Computed values

Co<sub>3</sub>Ni in P2/m by DFT-PBEsol -> net magnetic moment μ 1.37 Bohr magnetons per atom
TaVSe<sub>5</sub> in Pmm2 by DFT-PBE (remark: doubtful: the gap is so narrow that the bands may be inverted) -> orientationally averaged effective hole mass (harmonic average) 0.511 m_e